First-principles data

Crystal	Symmetry	Method	Remark	Result
MnGa12	Im-3	r²SCAN	doubtful	G_Hill 20.95 GPa; E_VRH 55.95 GPa; elastic constant C11 84.90 GPa; elastic constant C12 42.48 GPa; elastic constant C44 20.78 GPa; Hill-averaged Poisson ratio 0.335
Ag2Pt5Cu	I4/mmm, #139	EAM (force field)	-	elastic constant C44 94.42 GPa; Hill-averaged Poisson ratio 0.369; polycrystalline longitudinal sound velocity 4.342 km/s; polycrystalline transverse sound velocity 1.979 km/s; ΘD (elastic) 271.7 K
RbCaSbI6	P312	GGA-PBEsol	-	G_Hill 3.11 GPa; E_VRH 8.30 GPa; elastic constant C11 19.05 GPa; elastic constant C12 11.22 GPa; elastic constant C13 6.79 GPa
MgYZr2C	P4/mmm, #123	PET-OMAD-S (machine-learned potential)	-	elastic constant C44 53.61 GPa; Hill-averaged Poisson ratio 0.236; polycrystalline longitudinal sound velocity 6.014 km/s; polycrystalline transverse sound velocity 3.536 km/s; ΘD (elastic) 427.9 K